Calculated properties

crystal	symmetry	theory	result
Mn2OF2	P1	DFT-HSE06	computed lowest direct bandgap 2.78 eV
AuSmAs<sub>2</sub>	#62	DFT-r2SCAN	interband part of Im ε(ω) at a photon energy of 0.5 eV 18; interband part of Im ε(ω) at a photon energy of 0.75 eV 18; interband part of Im ε(ω) at a photon energy of 1 eV 14; interband part of Im ε(ω) at a photon energy of 1.25 eV 19; interband part of Im ε(ω) at a photon energy of 1.5 eV 19; interband part of Im ε(ω) at a photon energy of 2 eV 20
PaRb<sub>2</sub>I<sub>4</sub>Cl<sub>2</sub>	#12	r2SCAN+rVV10	conduction-band effective mass along b 3.0 m_0; electron effective mass along a direction 6° from [100] 35 m_0
Co<sub>2</sub>SrN<sub>2</sub>	#72	DFT-r2SCAN	relative change in magnetic moment per unit volumetric strain, (dM/M)/(dV/V) 4.36; bulk modulus −V(∂P/∂V) 82.9 GPa
Mn<sub>4</sub>ZrAs<sub>2</sub>	#136	DFT-r2SCAN	electronic density of states at the Fermi level N(E<sub>F</sub>) 0.72 per eV per atom
Mg<sub>14</sub>SiBi	#187	DFT-r2SCAN	silicon 3p occupation number per atom 4.0; centre of gravity of the occupied Si 3p states with respect to the Fermi energy -2.71 eV; bismuth 6s occupation number per atom 1.9; centre of gravity of the occupied Bi 6s states with respect to the Fermi energy -11.52 eV; bismuth 6p occupation number per atom 4.6; centre of gravity of the occupied Bi 6p states with respect to the Fermi energy -3.44 eV
Na2CrSnBr6	P1	r2SCAN+U+rVV10	Cr–Br nearest-neighbor distance 2.58 Å; Na–Br nearest-neighbor distance 2.83 Å; Sn–Br nearest-neighbor distance 2.84 Å
U<sub>4</sub>As<sub>3</sub>N<sub>4</sub>	#38	DFT-r2SCAN	resistivity × MFP, worst axis 77.3 ×10⁻¹⁶ Ω m²; charge-current spin polarization P<sub>j</sub> -64 %
Ag<sub>3</sub>MgSr<sub>2</sub>	#8	DFT-r2SCAN	modulus of rigidity 15.3 GPa; Young modulus 40.5 GPa; Poisson ratio 0.33; density 5.43 g/cm^3; bulk modulus −V(∂P/∂V) 38.9 GPa; universal elastic anisotropy (A<sub>U</sub>) 0.77
Ga<sub>3</sub>Au<sub>5</sub>Ca<sub>2</sub>	#115	DFT-r2SCAN	bare conduction-electron plasma energy E<sub>p</sub> 5.02 eV; lowest of the three principal unscreened plasma energies 3.35 eV; lowest plasmon energy 9.71 eV; plasmonic quality factor −ε<sub>1</sub>/ε<sub>2</sub> at 633 nm 0.50; percentage of solar radiation absorbed by an opaque slab 33 %; visible light transmittance of a 10 nm film 28 %
Pd<sub>4</sub>Sr<sub>2</sub>Ge<sub>3</sub>As	#115	DFT-r2SCAN	interband part of Im ε(ω) at a photon energy of 3 eV 5.3; interband part of Im ε(ω) at a photon energy of 5 eV 7.1
Cu<sub>3</sub>B<sub>2</sub>P<sub>3</sub>O<sub>15</sub>H<sub>3</sub>	#9	r2SCAN+U	phosphorus 3p occupation number per atom 1.1; band center ε_3p − E<sub>VBM</sub> of occupied P states -5.95 eV; oxygen 2p occupation number per atom 5.0; band center ε_2p − E<sub>VBM</sub> of occupied O states -3.69 eV
LaAuSn	F-43m	DFT-r2SCAN	C11 127 GPa; C12 49.0 GPa; C44 25.5 GPa
Mg8Ag6Al	R-3	DFT-r2SCAN	mean Bader charge on magnesium atoms 1.46 e; mean Bader charge on silver atoms -2.11 e; mean Bader charge on aluminum atoms 0.96 e
CsRbSiO2S	C2/m	DFT-HSE06	computed band gap 4.79 eV
C<sub>7</sub>H<sub>5</sub>I<sub>2</sub>O<sub>2</sub>Re	#12	r2SCAN+rVV10	energy separation between the two highest valence bands 0.04 eV